Compound	Space group	Case	Method	Remark	Result
CH₂OH* → CH₂* + OH* on Rh(111)	-	-	harmonic transition-state theory on RPBE//rev-vdW-DF2	-	base-10 logarithm of the forward reaction rate constant in s⁻¹ at 200 °C 2.7; base-10 logarithm of the forward reaction rate constant in s⁻¹ at 300 °C 4.6; base-10 logarithm of the forward reaction rate constant in s⁻¹ at 400 °C 5.9; log10 of the reverse rate constant in s⁻¹ at 300 °C, per site at unit coverages 3.0
α-aluminum fluoride	-	gallium on the aluminum site (Ga_Al)	HSE06	this charge state isn't settled	nearest-neighbor Ga-F distance (charge state 0) 1.87 Å; off-centre displacement of the Ga atom at charge 0 0.00 Å; nearest-neighbor Ga-F distance (charge state -2) 2.04 Å; off-centre displacement of the Ga atom at charge -2 0.68 Å
clean InAs(001)-β2(2×4)	-	reaction 2 As (top layer) → As2(g) + a dimer vacancy (desorption of a group V dimer) at the two atoms of one dimer (bare As and bare As), the dimer is a top one, 2.96 nm² cell	rev-vdW-DF2//r²SCAN+rVV10	not checked against measurements; for the first to leave a perfect terrace; no saddle was found	activation barrier 2.48 eV
an isolated pair of neutral Na and Cu atoms	-	lowest electronic state found, spin-unrestricted	scalar-relativistic r²SCAN	-	N↑ − N↓ at 0.45 Å separation 0.00; N↑ − N↓ at 0.5 Å separation 0.00; N↑ − N↓ at 0.6 Å separation 2; N↑ − N↓ at 0.7 Å separation 2; N↑ − N↓ at 0.8 Å separation 2; N↑ − N↓ at 1.2 Å separation 0.00
H₃PO₄-assisted hydrolysis of the Si–N bond in the silicon nitride cluster model Si(NH₂)₃-NHSi(NH₂)₃ in aqueous solution	-	associative attack at 1 molar etchant, with 3 more water molecules included explicitly	ωB97M-V/SMD//B3LYP-D4	this method missed its lab check; the change with temperature is unreliable; probably overstates the barrier, as another protonated group would leave first; ωB97M-V's Si-N barriers are far below those from measured etch rates	Gibbs energy of activation at 80 °C taken as the largest increase from the reactants or any preceding minimum on or off the reaction path 41.0 kJ/mol; decadic logarithm of the Eyring–Polanyi rate per bond in s⁻¹ at 80 °C with etchant at 1 mol dm⁻³ 6.8; Gibbs energy of activation at 160 °C taken as the largest increase from the reactants or any preceding minimum on or off the reaction path 40.4 kJ/mol; decadic logarithm of the Eyring–Polanyi rate per bond in s⁻¹ at 160 °C with etchant at 1 mol dm⁻³ 8.1
gaseous CaF2	-	name: calcium difluoride	ωB97M-V//ωB97X-D3(BJ)	-	ΔE_relax (cation, neutral geometry → cation geometry) -1.07 eV; energy of the relaxed anion relative to the anion at the neutral geometry -0.17 eV
B-doped wurtzite AlN with B on 4.17% of cation sites	-	film orientation (0001), biaxial strain +2%, one Al₄₆B₂N₄₈ SQS, switching path: uniform, via layered hexagonal	PBEsol	the same calculation in r2SCAN+rVV10 missed its lab check; real films switch at far lower fields	intrinsic coercive field from max. dE/dP along the path, forward switching 27.3 MV/cm; E_c (intrinsic, max. path slope, backward) 27.1 MV/cm
gas-phase ion-pair dissociation e⁻ + Rh(O)H → RhH⁺ + O⁻ + e⁻	-	-	ωB97M-V//ωB97X-D3(BJ)	not checked against measurements; unsure, as CCSD(T) disagrees	E_th (thermochemical, 0 K) 10.31 eV
the reaction MoO(N(CH3)2)* → MoO* + N(CH3)2* on Mo(321)	-	-	harmonic transition-state theory on RPBE//rev-vdW-DF2	-	base-10 logarithm of the forward reaction rate constant in s⁻¹ at 200 °C 6.9; base-10 logarithm of the forward reaction rate constant in s⁻¹ at 300 °C 8.0; base-10 logarithm of the forward reaction rate constant in s⁻¹ at 400 °C 8.7; log10 of the reverse rate constant in s⁻¹ at 300 °C, per site at unit coverages 1.5
amorphous InGaZnO4	-	Zn atom (bonded to 4 O; to 5 O without the defect; 2.85 Å from the defect) at interstitial H (charge -1; as a hydroxyl; nearest metals In at 2.4 Å, Zn at 2.5 Å, Ga at 2.6 Å, Zn at 2.9 Å and In at 3.0 Å)	r²SCAN	not checked against measurements; a learned potential made the glass; the structure isn't a minimum in HSE06; it may ionize in a larger cell; metals trap two of the electrons, and in HSE06 such forms are almost never as stable as charge +1; without the cell's charged background, about 0.2 eV higher per unit of positive charge; with the core hole its sign may differ	initial-state Zn 1s core-level shift (CLS) from the mean Zn binding energy in the defect-free film 0.06 eV; initial-state Zn 1s core-level binding energy shift relative to the same atom in the defect-free structure 0.37 eV
Ga in place of one Si atom 2.6 Å below the Si-terminated MnP-type RhSi(011) surface	-	axes b < a < c	rev-vdW-DF2	this method missed its lab check on pure metals	E_subst for Ga replacing Si, with μ(Ga) = E(GaH₃, gas) − (3/2)E(H₂, gas) and μ(Si) = E(solid Si) per atom -0.79 eV; energy change on moving the impurity to this site from an equivalent site 4.2 Å below the surface -0.01 eV
non-crystalline In–Ga–Zn oxide with [In]:[Ga]:[Zn] = 2:1:2	-	Zn atom (bonded to 5 O; 2.63 Å from the defect) at interstitial H (charge -1; as a hydroxyl; nearest metals Zn at 2.5 Å, In at 2.6 Å, Ga at 2.6 Å, Zn at 2.6 Å and Zn at 2.7 Å)	r²SCAN	not checked against measurements; a learned potential made the glass; it may ionize in a larger cell; metals trap two of the electrons, and in HSE06 such forms are almost never as stable as charge +1; without the cell's charged background, about 0.2 eV higher per unit of positive charge; with the core hole its sign may differ	initial-state Zn 1s core-level shift (CLS) from the mean Zn binding energy in the defect-free film 0.02 eV; initial-state Zn 1s core-level binding energy shift relative to the same atom in the defect-free structure 0.16 eV
reaction Al(dmap)(CH3)* → Al(dmap)* + CH3* on Ni(111)	-	dmap: 1-dimethylamino-2-propoxide	r²SCAN+rVV10//rev-vdW-DF2	this method puts whole depositions too far uphill	reaction energy at infinite separation of the adsorbed species -0.16 eV
zinc-blende SiGe	F4̄3m, No. 216	native germanium interstitial (Geᵢ), an ordered alloy, charge +1, spin 1/2, about Cs symmetry, nucleus: Si with 4 Ge at 2.40 to 2.41 Å, 4.62 Å from the atom with the most spin	r²SCAN on HSE06 geometries	this charge is never the stable one; the isotropic part lacks core polarization	Si-29 contact hyperfine constant -72.9 MHz; ²⁹Si dipolar hyperfine coupling T (A∥ = a_iso + 2T) -3.19 MHz
amorphous ternary oxide containing indium and zinc in a mole ratio of 1 to 3	-	nearest metal to an H on metal at an O vacancy holding one H (charge -1; with two electrons trapped on metals)	r²SCAN	such values missed their lab check; a learned potential made the glass; most sites may ionize in a larger cell; some sites include a lasting rearrangement of the glass; most sites are probably less stable than at charge +1	⁶⁷Zn nuclear quadrupole coupling constant C_Q (mean absolute value, 8 sites with Zn in that position) 22.2 MHz; minimum absolute nuclear quadrupole coupling constant C_Q of zinc-67 among 8 sites where that atom is zinc 14.2 MHz; maximum magnitude of the ⁶⁷Zn quadrupolar coupling constant C_Q over 8 sites where that atom is Zn 33.9 MHz; standard deviation (1σ) of the magnitude of the ⁶⁷Zn quadrupolar coupling constant C_Q over 8 Zn sites 6.7 MHz
one La atom replacing Mo in the Mo(110)/a-SiO₂/Mo(110) structure with 1.8 added O per nm²	-	distance to the outermost electrode plane 1.6 Å, interface 1, neighbours: 6 Mo, 2 O, sheet density 8.9×10¹³ cm⁻²	PBEsol	one site in one model; the defect moves or rebonds away from this site; includes a wider rearrangement of the stack; not checked against measurements	formation energy at the electrode's Fermi level (against double hcp La and bcc Mo) -1.87 eV
Si-substituted Hf₀.₅Zr₀.₅O₂ with the tetragonal P42/nmc structure and an Si cation fraction of 6.25%	-	Hf₁₅Zr₁₅Si₂O₆₄ SQS supercell, one configuration, matched to the polar phase's (111) plane at +1% biaxial strain, own lowest-energy orientation	r²SCAN+rVV10	not checked against measurements; the tetragonal cell is distorted, and is tetragonal only on average	computed band gap (counting any defect levels) 4.68 eV
gas-phase dissociative electron attachment e⁻ + tBuCl → CH3CClCH3 + CH3⁻	-	parent molecule: tert-butyl chloride	r²SCAN-D4//ωB97X-D3(BJ)	not checked against measurements	E_th (thermochemical, 0 K) 3.38 eV
gaseous bis(hexafluoroacetylacetonato)palladium (Pd(hfac)2)	-	F atom (bonded to C; one of 12 alike), in the isolated-molecule limit	r²SCAN on r²SCAN+rVV10 geometries	-	ground-state partial charge on F from Bader analysis -0.65 e; net Bader charge of the core-ionized fluorine atom, core-hole charge included 0.08 e; range (max − min) of F 1s shifts over like atoms in the initial-state approximation 0.12 eV
copper interstitial in amorphous HfO₂	-	charge state q = 0, lowest-energy site per supercell, averaged over supercells	DD-PBE0 on r²SCAN geometries	not checked against measurements; a learned potential made the glass; charge or spin leaves the guest in some cells; the glass settled further in some cells	E_sol vs. isolated Cu atom -0.69 eV
gas-phase ion-pair formation e⁻ + InH2Me → InHMe⁺ + H⁻ + e⁻	-	-	CCSD(T)//ωB97X-D3(BJ)	not checked against measurements	E_th (thermochemical, 0 K) 8.55 eV
Ta segregant at the Σ11 (113)[11̄0] STGB in fcc Ir	-	area per solute atom of 0.86 nm²	r²SCAN	this method missed its lab check	solute binding energy at the most stable site relative to a substitutional site in bulk Ir, negative if bound -0.07 eV
process InO(g) + e⁻ → In⁺(g) + O(g) + 2e⁻	-	-	PBE0-D3(BJ)//ωB97X-D3(BJ)	not checked against measurements	E_th (thermochemical, 0 K) 9.11 eV
the reaction COOH* → CO2* + H* on Ru(10-15)	-	-	harmonic transition-state theory on optB88-vdW//rev-vdW-DF2	the same calculation in rev-vdW-DF2 missed its lab check on barriers	base-10 logarithm of the forward reaction rate constant in s⁻¹ at 200 °C 6.6; base-10 logarithm of the forward reaction rate constant in s⁻¹ at 300 °C 7.7; base-10 logarithm of the forward reaction rate constant in s⁻¹ at 400 °C 8.6; log10 of the reverse rate constant in s⁻¹ at 300 °C, per site at unit coverages 2.1
single In impurity in organosilicate low-k glass (SiCOH) with one methyl group for each three Si	-	average of the lowest-energy sites of the cells	r²SCAN	not checked against measurements; the glass is a bond-switching model	donor level (+/0) above E_v 4.47 eV
MoSi2	I4/mmm	Li on Si's site, rich limits set by the pure elements or spontaneous vacancies, ignoring other compounds	RPBE on r²SCAN geometries	not checked against measurements; may not be converged with the cell's size	dissolution energy of Li from bulk Li (Mo-rich) 0.18 eV; dissolution energy of Li from bulk Li (Si-rich) 0.87 eV
silanol-terminated SiO₂ (α-cristobalite, (101) face) with 4.9 single ≡Si–OH sites per nm²	-	C atom (bonded to H and 3 C; one of 3 alike) of intact adsorbed La(iPrCp)3, adsorbate coverage of 0.61 per nm²	r²SCAN on r²SCAN+rVV10 geometries	-	ground-state partial charge on C from Bader analysis 0.07 e; net Bader charge of the core-ionized carbon atom, core-hole charge included -1.07 e; number of electrons gained by the adsorbate on core-hole formation from Bader analysis, which overestimates the charge transfer 0.06; range (max − min) of C 1s shifts over like atoms in the initial-state approximation 0.34 eV
gaseous WO2	-	name: tungsten dioxide	PBE0-D3(BJ)//ωB97X-D3(BJ)	not checked against measurements	IE_v 8.78 eV; adiabatic IE 8.71 eV; electron affinity at the fixed neutral geometry 1.93 eV; electron affinity E(optimized neutral) − E(optimized anion) 2.09 eV; anion vertical detachment energy 2.31 eV
Sb–Cs pair (neutral atoms, isolated)	-	most stable electronic state found within the spin-unrestricted approach	scalar-relativistic LDA	unlike r2SCAN's	N↑ − N↓ at 0.6 Å separation 2; N↑ − N↓ at 0.9 Å separation 2; N↑ − N↓ at 2.6 Å separation 0.00
aluminum- and scandium-doped Pca2_1 Hf₀.₅Zr₀.₅O₂ with the two dopants on 6.25% and 6.25% of the cation sites respectively and 3.12% of the O sites vacant for charge compensation	-	zero pressure, one Hf₁₄Zr₁₄Al₂Sc₂O₆₂ SQS	PBEsol	not checked against measurements; a more distorted form of the stress-free polar phase is lower	mean optical dielectric constant 5.18
the gas-phase dissociative ionization e⁻ + HfCpCl → HfCl + Cp⁺ + 2 e⁻	-	-	PBE0-D3(BJ)//ωB97X-D3(BJ)	not checked against measurements; a ground state's spin is unsure	E_th (thermochemical, 0 K) 12.94 eV
bixbyite indium oxide	Ia3̄, No. 206	aluminum on the indium site (Al_In), In sublattice position coordinated by 6 O atoms, mean separation 2.18 Å, total spin magnetization 1 μB (charge state +1), 0 μB (charge state 0), metastable state of the +1 defect	HISS	-	generalised configuration coordinate offset ΔQ between the +1 and 0 charge states 3.24 amu^½ Å; maximum atomic displacement between charge states +1 and 0 0.25 Å